First-principles data

CaPd4Si2 (No. 136); r2SCAN meta-GGA; incompressibility 142 GPa